Crystal; Symmetry; System; Theory; Result
Ge3C; R3m; pressure: 8 GPa; PBE; "density of states at the Fermi level 0.155 states/eV per atom; mean Fermi velocity 5.643 10⁵ m/s"
ordered Sn0.5Si0.5O2; P21; under biaxial strain of +3% in the (001) plane, other dimensions fixed; PBE; mean electron mass 0.63 m_e
Cd4SSe2Te; P3m1; -1.5% biaxial strain in the (0001) plane; PET-OMat-S (machine-learned potential); volume 30 Å³/atom
ZrNb5N6; R32; +1.5% biaxial strain in the (10-10) plane; PET-MAD-S 1.6 (machine-learned potential); volume 11 Å³/atom